Within DFT-PBEsol, a cobalt substitutional on ruthenium (CoRu) in FeSi-type RuSi in P2$_{1}$3 (1 in 16) is found to have a net μ$_{spin}$ per cell of 0.995 μB and a largest atomic spin magnetic moment of 0.553 μB.
A zinc substitutional on palladium (ZnPd) (site 1 of 5) in NbPd$_{14}$Ag in P4/mmm (1 in 28) was studied in DFT-r2SCAN, where its density of states within about 0.4 eV of the Fermi energy equals 0.933 states/eV per atom.
Within DFT (LDA), In$_{2}$Ga$_{3}$AsSb$_{4}$(11$\bar{2}$0) in R3m (8.8 Å film) is found to have a conduction band minimum below the vacuum level of 3.99 eV.
Al$_{4}$NP$_{3}$(11$\bar{2}$0) in R3m (5.5 Å film) was studied in DFT-r2SCAN, where its E$_{vac}$ − E$_{VBM}$ equals 5.60 eV.
Within DFT-HSE06, a lutetium substitutional on titanium (LuTi) in C15 TiCr$_{2}$ (1 in 8) is found to have a substitution energy of 2.20 eV.
CaLaPd$_{4}$Ga$_{2}$(11$\bar{2}$0) in P$\bar{6}$m2 (6.5 Å film) was studied in DFT-HSE06, where its calculated energy band gap equals 0.00 eV.
Within PBEsol+D3, BaSi in Pnma is found to have a density of states within about 0.4 eV of the Fermi energy of 0.482 states/eV per atom.
Within DFT-HSE06, Pd$_{2}$Au$_{2}$AgCu$_{2}$ in C2/m (remark: doubtful: it includes the strain energy of another functional's geometry) is found to have an enthalpy of formation of -0.15 eV atom⁻¹.
MgZrTiO$_{5}$ in C2/m was studied in SevenNet-l3i5 (machine-learned potential), where its lowest zone-center optical phonon frequency (negative if imaginary) equals 23.69 cm-1.
Sc$_{6}$SbAs$_{3}$S$_{2}$ in P$\bar{1}$ was studied in DFT-HSE06, where its density of states within about 0.4 eV of the Fermi energy equals 0.262 states/eV per atom.
A neutral copper-on-aluminum antisite (CuAl) (next to 3 Ag and 9 Al) in Ag$_{3}$Cu$_{2}$Al$_{3}$ in P3m1 (32-atom cell) was studied in DFT-PBEsol, where its density of states within about 0.4 eV of the Fermi energy equals 0.306 states/eV per atom.
Within DFT-r2SCAN, the (10-10) surface of Ta2RuN3 in P-62m (8.9 Å film) is found to have a calculated energy band gap of 0.00 eV.